{"compound": "Ca7Pd2Au2", "space_group": "Imm2", "system": "(010) surface, 22.9 Å film", "method": "GGA-PBEsol", "work function Φ [eV]": 3.09}